Calculated properties

Task: estimate the LAK on r2SCAN geometries result for an In atom (bonded to 5 O; 3.45 Å from the defect) at an O vacancy holding two H (charge 0; as two H on metals; the missing O was bonded to 3 In; nearest metals In at 1.8 Å, In at 2.2 Å, In at 2.3 Å, In at 3.1 Å and In at 3.3 Å) in amorphous In-Zn mixed oxide with a molar In-to-Zn ratio of 5:1 (remark: such values missed their lab check, which had only other elements; a learned potential made the glass; includes a lasting rearrangement of the glass).
Answer: indium-115 quadrupolar coupling C_Q -128 MHz

Task: estimate the HSE06 on r2SCAN geometries result for an In atom (bonded to 5 O; 3.05 Å from the defect) at an O vacancy holding one H (charge +1; as H on metal; the missing O was bonded to 2 In and 1 Ga; nearest metals Ga at 1.9 Å, In at 2.1 Å, In at 2.4 Å, Ga at 3.0 Å and In at 3.1 Å) in amorphous In-Ga mixed oxide with a molar In-to-Ga ratio of 2:1 (remark: such values missed their lab check, which had only other elements; a learned potential made the glass).
Answer: indium-115 quadrupolar coupling C_Q -186 MHz